Simulation summary

crystal; space group; functional; energy barrier for interlayer sliding [meV/Å^2]; sliding energy barrier (higher value if there are two interlayer gaps) [meV/Å^2]
serpentine Ni3Ge2O5(OH)4; P31m, No. 157; r²SCAN+U+rVV10; 4.65; 4.65